Computed values

r²SCAN gives an O atom (bonded to 2 In and 3 Zn; to 2 In and 2 Zn without the defect; 3.75 Å from the defect) at interstitial H (charge +1; as a hydroxyl; nearest metals Zn at 2.4 Å, Zn at 2.5 Å, In at 2.6 Å, Ga at 2.9 Å and In at 3.0 Å) in amorphous InGaZnO4 (cooled at 3 K/ps) (remark: not checked against measurements; a learned potential made the glass; includes a lasting rearrangement of the glass; without the cell's charged background, about 0.2 eV higher per unit of positive charge; with the core hole its sign may differ) an O 1s binding energy shift without final-state effects, relative to the O average in the defect-free film of -0.05 eV and a ΔEB(O 1s, initial state) with respect to the same site in the defect-free cell of 0.08 eV.